First-principles data

With r²SCAN, we obtain for tetragonal AlGaCu2Se4 [#121] a basal-plane hole effective mass of 0.67 m_e and an effective mass of holes in the c direction of 0.86 m_e.